DFT results

## YNi2Al3 (space group P6/mmm, no. 191), dilute Mn dopant
r2SCAN results
remark: it replaces Al; with a chemical potential of -0.92 eV for the replaced atom
solution energy relative to the elemental solute: -0.15 eV

## filled β-manganese Mo3Co2N, dilute Fe dopant
r2SCAN results
remark: it replaces Co; with a chemical potential of 0.0 eV for the replaced atom
solution energy relative to the elemental solute: -0.09 eV

## Hf2Ag (space group I4/mmm), dilute As solute
r2SCAN results
remark: it replaces Ag; with a chemical potential of -0.32 eV for the replaced atom
solution energy relative to the elemental solute: -1.55 eV

## ThAuSi (space group P-6m2, no. 187), dilute As dopant
r2SCAN results
remark: it replaces Si; with a chemical potential of -1.19 eV for the replaced atom
solution energy relative to the elemental solute: -1.58 eV

## Ni3Ti-type ZrPd3, dilute Sb dopant
r2SCAN results
remark: it replaces Zr; with a chemical potential of -2.91 eV for the replaced atom
solution energy relative to the elemental solute: -0.91 eV

## GdFeO3-type SRO, dilute Si dopant
r2SCAN results
remark: it replaces Ru; with a chemical potential of -1.27 eV for the replaced atom
solution energy relative to the elemental solute: -5.57 eV

## tantalum arsenide (space group I41md, no. 109), dilute Cu dopant
r2SCAN results
remark: it replaces Ta; with a chemical potential of -0.93 eV for the replaced atom
solution energy relative to the elemental solute: 2.31 eV

## Ti4BN2 (space group Cmcm), dilute Ag solute
r2SCAN results
remark: it replaces B; with a chemical potential of -1.49 eV for the replaced atom
solution energy relative to the elemental solute: 1.94 eV